Calculated properties

compound	case	theory	remark	result
an O vacancy near the interface of amorphous Al2O3 on amorphous InGa3Zn2O8	4.2 Å into the amorphous Al2O3 from interface 1, at a site bonded to 4 Al	HISS	one site in one model; one charge is only metastable; a lower structure may be missing; the same calculation in HSE06 missed its lab check	(+2/+1) charge transition level above the a-InGa3Zn2O8 VBM 5.06 eV; (+2/0) charge transition level above the a-InGa3Zn2O8 VBM 4.51 eV
oxygen vacancy (V_O) close to the interface between amorphous HfO2 and amorphous InGa3Zn2O8	4.1 Å into the amorphous InGa3Zn2O8 from interface 1, at a site bonded to 1 Ga + 2 In	TASK	one site in one model; a metastable level in HSE06; the glass itself may hold the carrier; a nearby site is lower; a lower structure may be missing; the same calculation in HSE06 missed its lab check	(+2/+1) charge transition level above the a-InGa3Zn2O8 VBM 2.60 eV